First-principles data

Crystal  Space group  Method  Isotropic aggregate V_P [km s⁻¹]  Polycrystalline transverse sound velocity [km s⁻¹]  Debye temperature Θ_D from the average sound velocity [K]
Mo2WRu  Fm-3m, cubic  PET-MAD-S 1.6 (machine-learned potential)  4.746  2.202  297.6
NbTaMo2  Cmmm  r²SCAN  5.291  2.490  326.7